DFT results

| compound | space group | system | theory | theoretical band gap [eV] |
|---|---|---|---|---|
| SrAl2Te4 | I422, tetragonal | - | HSE06 | 2.2 |
| Mg2Cd3S5 | R-3m, rhombohedral | +2% biaxial strain in the (10-10) plane | LDA | 0.6 |
| Sr2ZrO4 | Pbam | - | HSE06 | 5.1 |
| Al8P7As | F-43m, cubic | - | LDA | 1.4 |
| SnGeSiO6 | P312, trigonal | - | WC | 2.3 |
| BaCa3Ge8 | R32, rhombohedral | -3% uniaxial strain along [0001] | LDA | 0.0 |
| RuPt2Al4 | R-3m, rhombohedral | -1% uniaxial strain along [0001] | r2SCAN | 0.0 |
| BaSrMgMoO6 | F-43m | at 5 GPa | PBEsol | 2.2 |